Simulation summary

## tetragonal Ga4Cu8Mn2TiZr in I4/mmm
OFR2 results
net magnetization: 0.51 μB/atom

## monoclinic Al2InP2Sb in Cm
r2SCAN+SOC results
ΔE_f: -0.46 eV per atom

## InHf2C MAX phase in P6_3/mmc, -1% uniaxial strain along [1-100]
r2SCAN results
⟨ε_⊥⟩: 0.203 %

## trigonal Zn2PbSrO2S2 in P3m1, +2.4% uniaxial strain along [11-20]
HSE06+BSE results
median ħω of optical transitions: 5.616 eV

## monoclinic SnIn7Pt4Rh2 in Pm, +0.8% uniaxial strain along [100]
HSE12 results
calculated energy gap: 0.00 eV

## tetragonal AlRe2V3 in P4/mmm, on the lattice of V3Ta2Al
r2SCAN+rVV10 results
D(E) averaged from about 0.2 eV below to about 0.2 eV above E_F: 0.630 states/eV per atom
spin polarization ratio near the Fermi energy: 58.77 %
largest atomic spin magnetic moment: 1.096 μB

## HgFeRh4Al2 in P4/mmm
PBEsol results
net magnetization: 0.55 μB/atom

## ScSe2 in Pmmn
HSE06 results
remark: doubtful: the cell's symmetry or starting geometry may have kept it from a lower structure
calculated energy gap: 0.00 eV

## CdPb3SSe3 in Amm2, Pm order
SevenNet-l3i5 (machine-learned potential) results
energy relative to the ordered Amm2 structure: -4.991 meV per atom

## rhombohedral Sb2Se2Te in R-3m, +2% uniaxial strain along [0001]
HSE06+D3 results
calculated energy gap: 0.94 eV

## monoclinic Pb2SnZn6Sc6 in C2/m, at 9 GPa
PBEsol results
D(E) averaged from about 0.4 eV below to about 0.4 eV above E_F: 0.706 states/eV per atom

## monoclinic Zn5HgSTe3Se2 in Pm
PET-OMat-S (machine-learned potential) results
volume per atom: 27.0 Å^3/atom

## rhombohedral TaAlMg2O6 in R3
PBEsol results
remark: without LO-TO splitting
highest phonon wavenumber at q = 0 (without LO–TO splitting): 805 cm^-1

## cubic CuPt7 in Fm-3m, +2% biaxial strain in the (001) plane
LDA results
D(E) averaged from about 0.2 eV below to about 0.2 eV above E_F: 1.277 states/eV per atom

## trigonal ZrHf2S3Te3 in P3m1
HSE06 results
calculated energy gap: 0.00 eV

## Sb3SeS in Cmcm
BEEF-vdW results
ΔE_f: 0.09 eV per atom

## monoclinic In4SiS4 in Cc
GW (G0W0@PBEsol) results
calculated energy gap: 0.86 eV

## Ni2Au3CuSn6 in P-31c, at 12 GPa
BEEF-vdW results
D(E) averaged from about 0.4 eV below to about 0.4 eV above E_F: 0.346 states/eV per atom

## orthorhombic AlFe2Ge in Fmm2, spins alternating (010) planes
BEEF-vdW results
remark: doubtful: it includes the strain energy of another functional's geometry
ΔE relative to the FM-initialized calculation: 0.34 meV per Fe atom

## chalcopyrite CdSiAs2, -0.75% biaxial strain in the (100) plane
revM06 results
calculated E_g (direct): 2.843 eV
experiment: unstrained CdSiAs2 (chalcopyrite, I-42d): band gap 1.55 eV

## orthorhombic VSc2AsO8 in Amm2, +2.25% biaxial strain in the (001) plane
RS-DDH results
calculated E_g (direct): 5.688 eV
median ħω of optical transitions: 10.10 eV

## tetragonal HgCdMg2Te4 in I-4
PET-OMat-S (machine-learned potential) results
ΔE_f: -0.59 eV per atom

## tetragonal TiZrHf6As2 in P4/mmm
SevenNet-l3i5 (machine-learned potential) results
remark: without LO-TO splitting
highest phonon wavenumber at q = 0 (without LO–TO splitting): 266 cm^-1

## monoclinic Zn3Cd2MgTe6 in Cm, -2.25% biaxial strain in the (010) plane
vdW-DF-C09 results
calculated E_g (direct): 1.023 eV